According to one-shot HSE06 on r2SCAN+rVV10 orbitals and geometries, an m-ZrO2 (-111) slab in vacuum (P21/c, 6 cation layers) (with 2 H2O taken up on each face, doped with 1 Si for Zr per 44 Å² cell, dopants in the second cation layer) (remark: the same calculation in r2SCAN+rVV10 missed its lab check) has a Si segregation energy relative to the slab centre (negative if favourable) of -0.510 eV per Si.